Simulation summary

compound & space group & system & experiment & theory & remark & result \\
\hline
UCoGa$_5$ & #123 & - & - & DFT-PBEsol & - & electronic density of states near the Fermi level (within about 0.2 eV) 0.633 states/eV per atom \\
La$_2$Au$_6$Al & #164 & - & - & OFR2 & - & electronic density of states near the Fermi level (within about 0.2 eV) 0.431 states/eV per atom \\
YCr4C4 & I4/m & - & - & PBEsol+SOC & - & electronic density of states near the Fermi level (within about 0.2 eV) 0.839 states/eV per atom; maximum spin magnetic moment on a single atom 0.085 Bohr magnetons; maximum absolute site-resolved orbital moment m$_{orb}$ 0.003 Bohr magnetons \\
GaB$_2$As$_2$Sb & #44 & +1% biaxial strain in the (100) plane & - & DFT-HSE06 & - & electronic density of states near the Fermi level (within about 0.2 eV) 0.055 states/eV per atom \\
ZrIr$_6$Al & #123 & +2% uniaxial strain along [001], other dimensions held & - & WC & - & electronic density of states near the Fermi level (within about 0.2 eV) 0.900 states/eV per atom \\
Mn3Si & Fm-3m & +0.5% uniaxial strain along [111] & unstrained Mn3Si (DO3, Fm-3m): ordered moment 0.19 μB (for Mn, A,C site) & DFT-PBEsol & doubtful & electronic density of states near the Fermi level (within about 0.2 eV) 0.978 states/eV per atom; mean Fermi velocity ⟨v$_F$⟩ 1.802 10⁵ m/s; spin polarisation of the electronic states near the Fermi level 74.15 %; maximum spin magnetic moment on a single atom 2.254 Bohr magnetons; magneto-crystalline anisotropy energy per atom (positive values indicate an easy axis) -0.002 meV/atom; MAE density (easy axis if positive) -0.023 MJ/m³ \\
AuAg$_3$ & #25 & - & - & DFT-HSE06 & doubtful & electronic density of states near the Fermi level (within about 0.2 eV) 0.247 states/eV per atom; mean Fermi velocity ⟨v$_F$⟩ 13.74 10⁵ m/s \\
plutonium(III) bromide (PuBr$_3$) & #176 & - & - & DFT-PBEsol & doubtful & electronic density of states near the Fermi level (within about 0.2 eV) 2.288 states/eV per atom; spin polarisation of the electronic states near the Fermi level 100 % \\